Calculated properties

[r2SCAN+rVV10 on rescaled PBEsol geometries] W (space group #229), atomic Cl adsorbate on the (110)-oriented surface, unreconstructed vicinal (5 4 -1) face with terraces 11.6 Å across, ledges along [1-11] decorated with one Cl per 8.2 Å, each binding to 2 W of the edge row (remark: not checked against measurements): E − E(most stable terrace site) = -0.67 eV
[r2SCAN+rVV10 on rescaled PBEsol geometries] TiN (space group #225), atomic C adsorbate on the (100)-oriented surface, (501) vicinal slab, no reconstruction, steps ∥ [010], terraces 10.5 Å across, 1 C/8.4 Å of step, mid-terrace adsorption with 1-fold bonding to terrace N (remark: not checked against measurements; a single point with large forces left, so relaxing it would change the energy; the surface rearranges with the guest at the step, so a lower structure may exist): E − E(most stable terrace site) = 0.01 eV